DFT results

At the r²SCAN level, PrMoN3 [I41, no. 80] (remark: 4f moments left out) shows a magnetic moment per atom of 0.0 μB per atom.

At the r²SCAN level, the (01-12) surface of Sc4Zr2Tc3Al3 [P-3m1] shows a surface formation energy of 1.9 J/m2.

At the Boltzmann equation in the hybrid HSE06 level, RbTaO3 [R-3, no. 148] (temperature: 300) shows an average lattice thermal conductivity at room temperature (HSE06) of 2.99 W/(m K), a lattice thermal conductivity along the least conductive direction at room temperature (BTE, HSE06) of 1.28 W/(m K), an anisotropy factor κ_lat(max)/κ_lat(min) at room temperature from the BTE with the HSE06 hybrid functional of 2.99, a mean relative phonon linewidth at room temperature (BTE, HSE06) of 2.68 % and a ratio of coherences' conductivity κC to total lattice thermal conductivity at room temperature (Boltzmann equation, HSE06) of 7.99 %.

According to HSE, trirutile Al2TeO6 has a calculated bandgap energy of 4.2 eV.

According to Boltzmann transport at a constant relaxation time (r2SCAN's bands fitted to HSE06's, with spin-orbit coupling), WSi2 [C222] has a power factor S²σ at optimal electron doping at 600 K for a relaxation time of 10 fs of 16.6 μW/(cm K²), a maximum n-type power factor along the best axis at 600 K (τ = 10 fs) of 30.6 μW/(cm K²), a maximum p-type power factor at 600 K (τ = 10 fs) of 10.3 μW/(cm K²), a (S²σ)_max for hole doping along the highest-PF axis (CRTA, τ = 10 fs, T = 600 K) of 29.4 μW/(cm K²), a thermopower of the undoped material at 600 K of -64 μV K⁻¹ and an inertial (conductivity) effective mass at 600 K with 10²⁰ electrons/cm³ of 0.29 m_0.

At the r²SCAN level, rhombohedral Ca3SiO5 [R3m, no. 160] shows a bulk modulus B of 109 GPa.

According to r2SCAN+rVV10, AgBiSnS3 [P3m1, no. 156] has an E_form of -0.4 eV atom⁻¹.

At the HSE level, K2OsF6 [P-3m1, no. 164] shows a calculated smallest direct gap of 2.30 eV.

According to HSE, Al11O15N [P1, no. 1] has a calculated bandgap energy of 6.0 eV.

At the r²SCAN level, Ba2AuP [Fm-3m, no. 225] shows an E_form of -1.1 eV atom⁻¹.

At the r²SCAN level, NaLaSn2(P2S6)2 [P1, no. 1] shows an E_form of -0.8 eV atom⁻¹.

At the r2SCAN+rVV10 level, AlSiCN [Pmn21, no. 31] shows an E_form of -0.9 eV atom⁻¹.

According to r2SCAN+rVV10, a (112)-oriented surface of Zr2Co2SnTe [P-4m2, no. 115] (nonmagnetic calculation) has a surface formation energy of 2.0 J/m2.

At the r²SCAN level, Fe3Sn2S2 [R-3m] shows a magnetic moment per atom of 1.1 μB per atom.

According to r²SCAN, ZnZr6Cl12 [R-3, no. 148] has an E_form of -1.8 eV atom⁻¹.

According to ensemble Monte Carlo (on r2SCAN's valleys corrected by HSE06), γ-LiBO2 (bands: hse06, direction: fastest, kelvin: 600, field: 100, length: 50) has an average electron transit velocity for the first 50 nm traveled in a 100 kV/cm field at 600 K of 0.37 10⁷ cm/s and a MC-simulated electron mobility μn along the applied field at T = 600 K of 40 cm2/V·s.